Computed values

Compound & Space group & System & Theory & Remark & Result & observed \\
\hline
CaRb4Br6 & R-3c & neutral rubidium vacancy defect (6-fold site), 44-atom host supercell & DFT (LDA) & - & total magnetic moment per cell 0.906 Bohr magnetons; largest local spin magnetic moment μ_spin 0.090 Bohr magnetons & - \\
Al6Ni3Pt (11-20) & P3m1 & 4.1 Å thick layer & MACE-MPA-0 (machine-learned potential) & - & E_surf 1.46 J/m² & - \\
Al3RhNb2 & P63/mmc & - & DFT (r2SCAN) & - & a-axis length 5.203 Å; unit-cell parameter c 7.888 Å; density ρ 6.639 g/cm3; mean nearest-neighbor separation 2.597 Å; mean Rh–neighbor distance (6 nearest neighbors) 2.494 Å & - \\
AgNb2F12 & P-1 & - & r²SCAN-L & doubtful: it includes the strain energy of another functional's geometry & E_f -2.80 eV/atom & - \\
PdK2F4 (110) & C2/m & 5.0 Å thick layer & MS1 & - & ionization potential (IP) 4.31 eV & - \\
Ag2SrGeS4 (110) & Pmn21 & 10.6 Å thick layer & DFT-PBEsol & - & electron affinity 3.51 eV & - \\
2H-WTe2 & P63/mmc & nanosheet, layer count 3 & hybrid DFT (HSE06) & - & electron affinity 3.56 eV & - \\
ZrSe2 & C2/m & chlorine at the selenium position, 1 out of 24 & HSE06+D3(BJ) & - & calculated widest DOS gap near the Fermi level E_F 0.601 eV; calculated gap between the highest occupied and lowest unoccupied levels 0.000 eV & undoped ZrSe2 (phase not stated): band gap 1.2 eV (single crystal, 298 K, indirect, E perpendicular to c, optical transmission) \\
RhKRb2F6 (110) & Fm-3m & 9.4 Å thick layer & hybrid DFT (HSE06) & - & calculated lowest direct band-gap energy E_dir 4.269 eV & - \\
AgZrMg (101) & P4/nmm & 12.6 Å thick layer & hybrid DFT (HSE06) & - & calculated VBM–CBM gap 0.00 eV & - \\
Mg2LaPt2 & I4/mmm & (100) surface, 10.2 Å film & DFT (LDA) & - & calculated VBM–CBM gap 0.00 eV & - \\
Ge3SiC & Cm & nitrogen at the carbon position (next to 3 Ge and 1 Si), 1 out of 6 & DFT (r2SCAN) & - & substitution energy -0.17 eV & - \\
Zn5Pt6Zr (010) & Cmmm & 6.0 Å thick layer & vdW-DF2 & doubtful: it includes the strain energy of another functional's geometry & E_surf 0.78 J/m² & - \\
Ir3HfCa2 & P63/mmc & neutral calcium vacancy defect, 36-atom simulation cell, with respect to the elemental phases & r²SCAN+SOC & doubtful: it includes the strain energy of another functional's geometry & formation energy 2.12 eV & - \\
Ga6InN7 & R3 & neutral gallium vacancy defect (site 2 of 2), 28-atom host supercell & hybrid DFT (HSE06) & - & calculated gap between the highest occupied and lowest unoccupied levels 1.045 eV; total magnetic moment per cell 3 Bohr magnetons; largest local spin magnetic moment μ_spin 0.554 Bohr magnetons & - \\
CuRhHf4 (110) & P4/mmm & 9.0 Å thick layer & WC & - & calculated VBM–CBM gap 0.00 eV & - \\
Nb2N3 & Pnma & - & DFT-PBEsol & - & atomic volume 9.8 Å³ per atom & - \\
ScOF & P41212 & sulfur at the oxygen position, 1 out of 16 & hybrid DFT (HSE06) & - & a-axis length 4.942 Å; unit-cell parameter c 6.403 Å; mean distance between the dopant and its 3 nearest neighbours 2.373 Å; lattice volume change on a per-atom basis 2.901 % & - \\
Ti2ZrN4 & Cmcm & antimony at the titanium position, with 12.5% antimony & r²SCAN+D3(BJ) & - & DOS near E_F (about ±0.4 eV) 0.073 states/eV per atom & - \\
As2S2Se & - & Zn substituting for As (site 2 of 2) in a sheet, 1 in 8 & hybrid DFT (HSE06) & - & calculated widest DOS gap near the Fermi level E_F 1.913 eV; calculated gap between the highest occupied and lowest unoccupied levels 0.777 eV; total magnetic moment per cell 1 Bohr magnetons; largest local spin magnetic moment μ_spin 0.227 Bohr magnetons & - \\
Pd4Ca2Ge3Si & P-4m2 & neutral palladium vacancy defect (site 3 of 3), 30-atom simulation cell, with respect to the elemental phases & DFT-PBEsol & - & formation energy 1.50 eV & - \\
GaCr2Ti2S8 & Imm2 & neutral titanium vacancy defect, 26-atom host supercell & SCAN+rVV10 & - & total magnetic moment per cell 9.979 Bohr magnetons; largest local spin magnetic moment μ_spin 2.870 Bohr magnetons & - \\
YPo & Fm-3m & (001) surface, 12.5 Å film & hybrid DFT (HSE06) & doubtful: it includes the strain energy of another functional's geometry & E_surf 0.05 J/m² & - \\
AlRb6Sb3 & P21/m & gallium at the aluminum position, 1 out of 4 & hybrid DFT (HSE06) & - & calculated widest DOS gap near the Fermi level E_F 0.877 eV; calculated gap between the highest occupied and lowest unoccupied levels 0.877 eV & - \\